orthorhombic WMoSi$_6$C$_8$ (No. 38) by r²SCAN (remark: doubtful: the cells may be in different spin or electronic states, so their differences needn't come from the stated change) -> mean Mo–neighbor distance (4 nearest neighbors) 2.035 Å